Calculated properties

| Compound | Space group | System | Method | Remark | Result |
|---|---|---|---|---|---|
| amorphous In-Zn oxide (In:Zn = 5:1) | - | O atom (bonded to 4 In; 2.68 Å from the defect) at an O vacancy holding one H (charge +1; as H on metal; the missing O was bonded to 4 In; nearest metals In at 2.1 Å, In at 2.2 Å, In at 2.2 Å, In at 2.4 Å and In at 3.8 Å) | r²SCAN | not checked against measurements; a learned potential made the glass; includes a lasting rearrangement of the glass; without the cell's charged background, about 0.2 eV higher per unit of positive charge; with the core hole its sign may differ | initial-state ΔBE(O 1s) vs. the O mean in the defect-free film 0.06 eV; O 1s binding energy shift in the initial-state approximation, relative to the same atom without the defect 0.07 eV |
| gaseous TiF4(NHMe2) | - | name: (dimethylamine)tetrafluorotitanium | binary-encounter-Bethe (BEB) theory on G0W0 levels//ωB97X-D3(BJ) | not checked against measurements | maximum of the total ionization cross section σ_ion(E) for electron collisions 15.9 Å²; electron kinetic energy at the ionisation cross-section peak (E_peak) 99 eV |
| amorphous 2:3:1 indium-gallium-zinc oxide | - | In atom (with a share of the trapped electrons; neighbours O at 2.12, 2.15, 2.23 and 2.42 Å; nearest metal In at 2.95 Å; 1.82 Å from the defect) at an O vacancy with one H 3.4 Å away (charge -1; as H on metal; the missing O was bonded to 2 In, 1 Ga and 1 Zn; the metals nearest to the vacant site are In at 1.5 Å, In at 1.8 Å, In at 2.6 Å, In at 2.8 Å and Ga at 3.4 Å) | r²SCAN | not checked against measurements; a learned potential made the glass; metals trap two of the electrons, and in HSE06 such forms are almost never as stable as charge +1; without the cell's charged background, about 0.2 eV higher per unit of positive charge; with the core hole its sign may differ | initial-state ΔBE(In 1s) vs. the In mean in the defect-free film 0.72 eV; In 1s binding energy shift in the initial-state approximation, relative to the same atom without the defect 0.52 eV |
| CuAu-I ordered InGaAs2 | P-4m2 | vacancy–H defect pair (V_As–H_i), In/Ga alternating (001) planes as a model of a mostly random alloy, q = +2, C_2v site symmetry | r²SCAN | the structure may be metastable in r2SCAN | average H–In bond length (2 bonds of the defect H, 64-site supercell, single k-point) 2.013 Å; net μ_spin 0 μ_B |
| phosphorus substituting for silicon with added hydrogen close to the interface between Si4O5N2 and Si(001) | - | distance from interface 1 into the Si: 1.0 Å | r²SCAN | one site in one model; one charge is only metastable; the same calculation in HSE06 missed its lab check | E(+2/0) − E_V, with E_V of Si -0.13 eV; E(+1/0) − E_V, with E_V of Si -0.34 eV |
| surface reaction W(CH3)6(ads) + H(ads) → W(CH3)5(ads) + CH4(ads) on W(110) | - | - | RPBE//rev-vdW-DF2 | this method puts whole depositions too far uphill | energy of reaction with all species adsorbed separately -2.66 eV |
| RuAl | Pm-3m | La substitutional on Ru | r²SCAN | not checked against measurements | solution energy of La relative to bulk La and bulk Ru 2.95 eV |
| In-Zn-O in the amorphous phase (In:Zn at. ratio 1:2) | - | H atom (neighbours Zn at 1.68 Å (which has 3 O), In at 1.96 Å (4 O); nearest O at 2.87 and 2.93 Å) at an O vacancy holding one H (charge +1; as H on metal; the missing O was bonded to 2 In and 2 Zn; nearest metals Zn at 1.9 Å, In at 2.3 Å, Zn at 2.6 Å, In at 2.7 Å and Zn at 3.1 Å) | LAK on r2SCAN geometries | such values missed their lab check, which had only other elements; a learned potential made the glass | ²H C_Q 0.041 MHz; quadrupolar asymmetry parameter η_Q 0.79 |
| Ti2AlC | P63/mmc | Zr diffusing by the vacancy mechanism, replacing aluminum, with an aluminum-site vacancy as its partner | PBEsol on r2SCAN geometries | the same calculation in r2SCAN missed its lab check; an upper bound | activation energy of diffusion at a fixed vacancy concentration 0.87 eV |
| ligand-exchange reaction [Ag(C2H8N2)(H2O)2]⁺ + C2H8N2 → [Ag(C2H8N2)2]⁺ + 2 H2O in aqueous solution | - | ligand, in any protonation state: ethylenediamine | PBE0-D3(BJ)/SMD//B3LYP-D4 with no outer waters | the same calculation in ωB97M-V/SMD missed its lab check; the method's mean absolute error on like measurements is 10.0 log units | decadic logarithm of the complexation constant at 25 °C 7.5 |
| Si | Fd-3m | interstitial As at the 30° Shockley partial, Burgers vector 1/6⟨112⟩, line along ⟨110⟩, glide plane (111), core structure: glide set, with its core atoms paired along the line, one defect per 15.4 Å of line | r²SCAN | - | d_min(As–X) in bulk, X = any neighboring atom, charge state 0 2.26 Å; q_Löwdin(As), bulk, defect charge 0 -0.04 e; m_Hirshfeld(As) in the bulk, q = 0 0.35 μ_B; defect-induced volume change upon relaxation in the bulk, charge 0 19.9 Å³ |
| Ga-Zn-O in the amorphous phase (Ga:Zn at. ratio 1:1) | - | Ga atom (neighbours O at 1.78, 1.84 and 1.90 Å; nearest metal Zn at 2.68 Å; 1.56 Å from the defect) with the most spin in its sphere at an O vacancy (charge +1; the missing O was bonded to 2 Ga and 1 Zn; nearest metals Ga at 1.6 Å, Ga at 2.0 Å, Zn at 2.4 Å, Zn at 3.1 Å and Zn at 3.2 Å) | r²SCAN | a learned potential made the glass; this form is never the stable one in HSE06 | s-channel spin population in the atom's projector augmented-wave sphere 0.088 electrons; p-orbital spin population in the atom's PAW sphere 0.115 electrons; d contribution to the atomic spin moment inside the PAW sphere 0.010 electrons |
| In-Ga-O in the amorphous phase (In:Ga at. ratio 2:1) | - | O atom (bonded to 3 In and 1 Ga; 3.43 Å from the defect) at an O vacancy holding one H (charge -1; as H on metal; the missing O was bonded to 2 In and 2 Ga; nearest metals In at 1.6 Å, In at 2.0 Å, Ga at 2.2 Å, Ga at 3.0 Å and Ga at 3.3 Å) | HSE06 on r2SCAN geometries | such values missed their lab check; a learned potential made the glass; it may ionize in a larger cell; metals trap two of the electrons, and in HSE06 such forms are almost never as stable as charge +1; includes a lasting rearrangement of the glass | electric quadrupole coupling constant C_Q of the O-17 nucleus -2.07 MHz |
| 3R-MoS2 | - | K substitutional on Mo | DD-RSH-CAM | a charge may not be stable | minimum stable charge state -3 e |
| (0001) surface of β-Si3N4 bearing 6.0 NH2 and 6.0 NH per square nanometer | - | band of the symmetric Si-N stretch of NH bonded to two Si (mixed with the motion of the slab's own bonds; one mode per cell) at the reacting site after the step N-H* + SiCl4 → N-SiCl3* + HCl, slab model with a cell area of 1.5 nm² | rev-vdW-DF2 | such values missed their lab check in r2SCAN+rVV10; the product may have lower forms; less sure, as it couples to atoms that were held | harmonic vibrational frequency 754 cm^-1 |
| iridium interstitial in amorphous Na2Si2O5 | - | midgap Fermi level | HSE06 on r2SCAN geometries | not checked against measurements; a learned potential made the glass | thermodynamically stable charge state 2 e |
| interstitial O near the Si(001)/Al2O3 interface | - | 7.7 Å into the Si from interface 2, the lower (001) face of Si against Al2O3, bonded to 2 Si at charge 0 | r²SCAN | one site in one model; shallow levels aren't counted | q for all E_F within the Si band gap 0.00 e |
| reactant complex of the gas-phase protolysis Rh(CH2CHCH2)3 + CH3C(O)OH → Rh(CH2CHCH2)2(CH3C(O)O) + CH3CHCH2 | - | total electron spin 0 | ωB97X-D3(BJ) | - | r(Rh–C) of the scissile bond 2.13 Å; Rh-C MBO (bond broken on reaction) 1.79; r(H–O) of the scissile bond 0.98 Å; H-O MBO (bond broken on reaction) 0.88; d(Rh–O) for the bond formed by the reaction 3.62 Å; Rh-O Mayer bond order (bond formed by the reaction) 0.00 |
| added carbon atom in amorphous Ta4N5 | - | averaged over structural models, ZPE neglected | RPBE on rescaled r2SCAN geometries | not checked against measurements; a most stable site has a host atom moved to another place, and a lower one may have been missed; a cell of the glass isn't fully settled; a learned potential made the glass | E_s at the most stable site per atom (diamond reference) -0.60 eV |
| bare siloxane-reconstructed α-quartz SiO2(0001) | - | etch step (*O)SiF3 + Cl2(g) → *OCl + SiClF3(g) (Cl2 breaking the last Si-O back bond; once the site has reacted with 3 HF), lateral cell size: 1.44 nm² | transition-state theory on HSE06-D3(BJ)//r2SCAN+rVV10 with a CCSD(T) cluster correction | r2SCAN+rVV10 missed its lab check on barriers; a lower path may exist | log10 of the rate of passage through the TS in s⁻¹ per free site from the gas-phase reactant at 1 Torr and 25 °C -51.7; log10 of the rate of passage through the TS in s⁻¹ per free site from the gas-phase reactant at 1 Torr and 250 °C -28.7; log10 of the rate of passage through the TS in s⁻¹ per free site from the gas-phase reactant at 1 Torr and 600 °C -16.3; log10 of the forward rate constant (s⁻¹) at 25 °C, starting from the adsorbed reactant -45.5; log10 of the forward rate constant (s⁻¹) at 250 °C, starting from the adsorbed reactant -21.2 |
| aqueous-phase reaction of OH⁻ with Si(SiH3)3-SiH3 (Si cluster model) that breaks the Si-Si bond | - | associative attack at 1 molar etchant, with 3 more water molecules included explicitly | ωB97M-V/C-PCM//B3LYP-D4 | this method missed its lab check | Gibbs energy of activation at 25 °C taken as the largest increase from the reactants or any preceding minimum 51.6 kJ/mol; log₁₀(k_TST/s⁻¹) per bond (25 °C, [etchant] = 1 M) 3.8 |
| Co substituting for Al at the Σ3 (112)[1-10] symmetric tilt grain boundary in L12 Al3Sc | - | 0.61 solute atoms per nm² | r²SCAN | not checked against measurements | segregation energy at the most favorable site relative to the corresponding bulk Al3Sc site, negative if segregating -0.21 eV |
| Ni2Al3 | P-3m1 | free-standing 0.74 nm diameter [10-10] nanowire, 22-atom Al14Ni8 repeat unit, axial transport at 300 K | r²SCAN | not checked against measurements; partly reconstructed from the ideal cut; a lower structure may have been missed; gapped, so only thermal carriers conduct and the value is very unsure | Sharvin conductance 0.431 G₀; specific ballistic conductance G_b/A 0.0780 ×10¹⁵ S/m²; ballistic conductance per unit area relative to bulk 0.135; (σ/τ)/(σ/τ)_bulk at equal constant τ 0.0359 |
| reactant complex of the gas-phase abstraction Rh(EtCp)(CO)2 + O → Rh(cyclo[C(CHCH3)CHCHCHCH])(CO)2 + OH | - | multiplicity = 3 | ωB97M-V//ωB97X-D3(BJ) | not checked against measurements | enthalpy at 298 K with respect to the infinitely separated reactants -63.6 kJ/mol |